{"compound": "zirconium nitride", "space_group": "Fm-3m", "system": "vacancy-mediated Sc diffusion, substituting for Zr, as a complex with a vacant Zr site", "method": "optB86b-vdW on r²SCAN geometries", "remark": "not checked against measurements", "solute–vacancy binding enthalpy at 0 K (positive when the pair is bound) [eV]": 0.01}